Computed values

When Ca2IrNi (space group R3m) (on the lattice of Sr2IrNi) is calculated with HSEsol, the mean density of states in a window of roughly ±0.2 eV centred on E_F is 0.563 states/eV per atom and the mean Fermi velocity ⟨v_F⟩ is 4.479 10⁵ m/s.

When CoPtSi (space group F-43m, #216) is calculated with HSEsol, the mean density of states in a window of roughly ±0.2 eV centred on E_F is 0.294 states/eV per atom and the mean Fermi velocity ⟨v_F⟩ is 9.615 10⁵ m/s.

We ran DFT (r2SCAN) on LaPdZnGa2 (space group I-4m2) and found that its mean density of states in a window of roughly ±0.2 eV centred on E_F is 0.605 states/eV per atom, its ħω_p (directional average) is 5.043 eV, its Drude ħω_p (ab-plane component) is 4.829 eV, its ħω_p,c is 5.447 eV, its direction-averaged ρλ is 12.31 10⁻¹⁶ Ω m² and its (ρλ)_ab is 13.21 10⁻¹⁶ Ω m².

When AlCu2W (space group P4/mmm, #123) is calculated with TM, the mean density of states in a window of roughly ±0.2 eV centred on E_F is 0.249 states/eV per atom and the mean Fermi velocity ⟨v_F⟩ is 6.866 10⁵ m/s.

We ran mBEEF on AlNi2Mg (space group P4/mmm, #123) (at the lattice parameters of MgPt2Al) and found that its mean density of states in a window of roughly ±0.2 eV centred on E_F is 0.519 states/eV per atom and its mean Fermi velocity ⟨v_F⟩ is 4.521 10⁵ m/s.

When ordered LaIn0.5Ga1.5Al2 (space group Amm2, #38) is calculated with DFT (PBEsol), the mean density of states in a window of roughly ±0.2 eV centred on E_F is 0.517 states/eV per atom.

When Ga2Ti6P (space group P-62m, #189) is calculated with DFT (LDA), the mean density of states in a window of roughly ±0.2 eV centred on E_F is 0.867 states/eV per atom.

When Al2Ir3Zr2 (space group R-3m, #166) (at the lattice parameters of Zr2Ir3In2) is calculated with DFT (r2SCAN), the mean density of states in a window of roughly ±0.2 eV centred on E_F is 0.314 states/eV per atom.

When AlNb (space group Cmmm, #65) is calculated with DFT (LDA), the mean density of states in a window of roughly ±0.2 eV centred on E_F is 0.456 states/eV per atom and the mean Fermi velocity ⟨v_F⟩ is 5.591 10⁵ m/s.

When Al3Au2Ba (space group P6/mmm, #191) is calculated with SCAN, the mean density of states in a window of roughly ±0.2 eV centred on E_F is 0.365 states/eV per atom.

When Cu3Au-type SnNi3 is calculated with TPSS, the mean density of states in a window of roughly ±0.2 eV centred on E_F is 0.694 states/eV per atom and the mean Fermi velocity ⟨v_F⟩ is 1.511 10⁵ m/s.

We ran optB88-vdW on TaZrTiSe6 (space group P3m1, #156) (+1.5% (0001) biaxial strain) and found that its mean density of states in a window of roughly ±0.2 eV centred on E_F is 0.414 states/eV per atom.

We ran HISS on ZrPt2S2Te4 (space group P3m1) and found that its mean density of states in a window of roughly ±0.2 eV centred on E_F is 0.174 states/eV per atom.

We ran vdW-DF-cx on Rh5Cu (space group P4/mmm) and found that its mean density of states in a window of roughly ±0.2 eV centred on E_F is 1.327 states/eV per atom.

We ran HSE12s on Sn5C (space group P3m1, #156) and found that its mean density of states in a window of roughly ±0.2 eV centred on E_F is 0.169 states/eV per atom.

We ran DFT (PBEsol) on TiNbN2 (space group Pmc21, #26) (at the lattice parameters of NbMoN2) and found that its mean density of states in a window of roughly ±0.2 eV centred on E_F is 0.616 states/eV per atom.